## La5CoAu2 in Pbam, (010) surface, 6.2 Å film
GGA-PBEsol results
work function: 3.15 eV

## trigonal Co7Ni2 in P-31m
PBEsol+DMFT results
largest screened d-shell local moment in the paramagnetic phase: 0.981 μB
max. instantaneous d moment: 1.662 μB
quasiparticle mass enhancement: 2.324